First-principles data

DLPNO-CCSD(T)/CBS//B3LYP-D4 plus ωB97M-V/SMD solvation run on aq. reaction producing P(O)(OH)2(OHfF3) + Hf(OH)4 from H3PO4 + Hf(OH)3(OHfF3), 1 molar in pure water, molecules treated as undissociated, explicit solvent omitted (remark: checked against only a few measurements) finished: Gibbs energy of reaction at 25 °C = 4.7 kJ/mol
ωB97M-V/SMD//B3LYP-D4 run on aq. reaction producing Si(CH3)2(NH2)(OOH) + SiH3(NH2) from Si(CH3)2(NH2)(NHSiH3) + H2O2, 1 molar in pure water, molecules treated as undissociated, explicit solvent omitted (remark: checked against only a few measurements) finished: Gibbs energy of reaction at 25 °C = -30.5 kJ/mol, electronic energy of reaction = -28.7 kJ/mol
ωB97M-V/C-PCM//B3LYP-D4 run on aq. reaction producing SiHF2(SiH3) + H2 from HF + SiH2F(SiH3), 1 molar in pure water, molecules treated as undissociated, explicit solvent omitted (remark: checked against only a few measurements) finished: Gibbs energy of reaction at 25 °C = -113.0 kJ/mol
LC-ωPBE-D3(BJ)/SMD//B3LYP-D4 run on reaction H3PO4 + Sn(OH)3(OSnF2(OH)) → SnF2(OH)(OP(O)(OH)2) + Sn(OH)4 in water, 1 molar in pure water, molecules treated as undissociated, explicit solvent omitted (remark: checked against only a few measurements) finished: Gibbs energy of reaction at 25 °C = -9.2 kJ/mol
ωB97M-V/SMD//B3LYP-D4 run on aq. reaction producing H2S + CdCl(OH)(H2O)2 from HCl + Cd(OH)(SH)(H2O)2, 1 molar in pure water, molecules treated as undissociated, explicit solvent omitted (remark: checked against only a few measurements) finished: Gibbs energy of reaction at 25 °C = -46.6 kJ/mol, electronic energy of reaction = -48.2 kJ/mol
PBE0-D3(BJ)/SMD//B3LYP-D4 run on aqueous reaction H3PO4 + Zn(OH)(SH)(H2O)2 → Zn(OH)(OP(O)(OH)2)(H2O)2 + H2S, 1 molar in pure water, molecules treated as undissociated, explicit solvent omitted (remark: checked against only a few measurements) finished: Gibbs energy of reaction at 25 °C = -21.2 kJ/mol
LC-ωPBE-D3(BJ)/SMD//B3LYP-D4 run on the aqueous reaction H2O + TiF3(NH2) → NH3 + TiF3(OH), undissociated molecules at 1 mol/L in pure water, no explicit solvent (remark: checked against only a few measurements) finished: Gibbs energy of reaction at 25 °C = -54.0 kJ/mol
ωB97M-V/SMD//B3LYP-D4 run on aqueous process that converts HCl + Sc(OH)2(NHScF2(H2O))(H2O) to Sc(OH)2(NH2)(H2O) + ScF2Cl(H2O), 1 molar in pure water, molecules treated as undissociated, explicit solvent omitted (remark: checked against only a few measurements) finished: Gibbs energy of reaction at 25 °C = -107.9 kJ/mol, electronic energy of reaction = -99.0 kJ/mol